First-principles data

| formula | symmetry | case | theory | remark | substitution energy [eV] |
|---|---|---|---|---|---|
| Cs3Li2Br5 | Cm | Se substituting for Br (3-fold site), 1 in 15 | WC | doubtful: it includes the strain energy of another functional's geometry | 2.98 |
| Al$_{8}$Pd$_{4}$Sr | C2/m, No. 12 | Au incorporated on the Pd sublattice, site fraction 1/8 | PBEsol | - | 0.83 |
| CaCoGe$_{2}$Ni | I-4m2, No. 119 | Fe incorporated on the Co sublattice, site fraction 1/5 | PBEsol | - | 0.29 |
| Hf$_{3}$O$_{12}$Sr$_{4}$Ti | P-1, No. 2 | N incorporated on the O sublattice (site 5 of 6), site fraction 1/24 | r2SCAN | doubtful: it includes the strain energy of another functional's geometry | 5.61 |
| Al$_{3}$GaN$_{6}$Sc$_{2}$ | P3m1, No. 156 | S incorporated on the N sublattice (site 5 of 6), site fraction 1/24 | HSE06 | doubtful: it includes the strain energy of another functional's geometry | 3.04 |
| C11b PdTi$_{2}$ | - | Hf incorporated on the Ti sublattice, site fraction 1/18 | PBEsol | - | 0.09 |
| InBi | P4/nmm | Mn substituting for In, 1 in 16 | PBEsol | doubtful: it relaxed to a cell whose proportions differ from the given one's by over 8% | 1.60 |
| K$_{2}$MoO$_{3}$S | P-1, No. 2 | Se incorporated on the S sublattice, site fraction 1/4 | PBEsol | doubtful: it relaxed to a cell whose proportions differ from the given one's by over 8% | 0.41 |
| C2FeU | P4/nmm, tetragonal | Lu(U) defect, sublattice concentration 1/8 | r2SCAN | - | -0.33 |
| IrPd$_{3}$Sc$_{4}$ | P4/mmm, No. 123 | Li incorporated on the Pd sublattice (14-fold site), site fraction 1/12 | HSE06 | - | 2.06 |
| Al$_{2}$BGaP$_{4}$ | Amm2, No. 38 | Si incorporated on the Al sublattice, site fraction 1/8 | PET-MAD-S 1.6 (machine-learned potential) | - | 0.62 |
| rock-salt manganese mononitride | Fm-3m, No. 225 | Bi incorporated on the Mn sublattice, site fraction 1/16 | PBEsol | not the ground state; doubtful | 5.75 |